Calculated properties

Formula  Symmetry  System  Functional  Remark  Result
an antiparallel bilayer of CdI2-type ZnCl2 in AbC AcB stacking  -  sites lettered from the bottom, anions in capitals  rev-vdW-DF2 with spin-orbit coupling  not checked against measurements  calculated electronic band gap 4.2 eV
BN  F-43m  substitutional vanadium on the B site, net charge +2 e  DFT (r2SCAN)  such values missed their lab check  initial-state N 1s BE shift vs. the perfect crystal (avg. of 4 atoms, 1.7 Å from defect center) 2.12 eV
SiH3 on Si-terminated NiSi2(111) with a preadsorbed CH2CHCH2 density of 5.2 × 10¹⁴ cm⁻²  -  cell cross-section 1.15 nm^2  RPBE//rev-vdW-DF2  the same calculation in rev-vdW-DF2 missed its lab check on clean surfaces; the surface itself rearranges; the layer has a lower arrangement that the search missed; the search may have missed a lower arrangement of the layer  E_f (vs. SiH4(g), H2(g)) 0.71 eV; change in E_ads with respect to the pristine surface (positive = less strongly bound) 1.00 eV
otherwise adsorbate-free GaN(10-10) surface  -  reaction CH3* + H* → CH4(g) (recombinative desorption) at two top atoms that face each other across a trough (Ga-CH3 and N-H), periodic surface cell, 1.32 nm²  transition-state theory on HSE06-D3(BJ)//r2SCAN+rVV10  r2SCAN+rVV10 missed its lab check on barriers  log10 of the rate constant in s⁻¹ at 700 °C 5.5; log10 of the rate constant in s⁻¹ at 900 °C 6.8; log10 of the rate constant in s⁻¹ at 1100 °C 7.7